Computed values

* SiO<sub>2</sub>/Si(001) structure after nitridation, O atom (bonded to 2 Si at 1.64 Å with an angle of 133°; 2.9 Å from the defect's centre; 0.2 Å into the amorphous SiO2 from the interface) at a regular Si-Si bond with added F (charge +1; 1.2 Å into the Si from the interface) in a stack: HSE (remark: one small model of the interface) IAO atomic charge of oxygen in the electronic ground state -0.90 e
* SiO<sub>2</sub>/4H-SiC stack with (0001) and (000-1) interfaces, O atom (bonded to 2 Si at 1.62 to 1.63 Å with an angle of 145°; 3.5 Å from the defect's centre; 3.8 Å into the amorphous SiO2 from the interface at the Si face (0001) of 4H-SiC) at a Si dangling bond (backed by three O) (charge -1; 4.7 Å into the amorphous SiO2 from the interface at the Si face (0001) of 4H-SiC) in a stack: HSE (remark: one small model of the interface) IAO atomic charge of oxygen in the electronic ground state -0.92 e
* HfO<sub>2</sub>-on-SiO<sub>2</sub> dielectric stack on the (001) surface of silicon, O atom (bonded to 1 Si at 1.61 Å and 2 Hf at 2.11 to 2.26 Å; 0.4 Å into the amorphous SiO2 from the SiO2/HfO2 interface nearest the channel's lower face) in a stack: HSE (remark: one small model of the interface) IAO atomic charge of oxygen in the electronic ground state -0.85 e
* a-HfO<sub>2</sub> on a-SiO<sub>2</sub> (model 2), O atom (bonded to 3 Hf at 1.95 to 2.25 Å; 4.6 Å into the amorphous HfO2 from the interface) in a stack: HSE (remark: one small model of the interface) IAO atomic charge of oxygen in the electronic ground state -0.77 e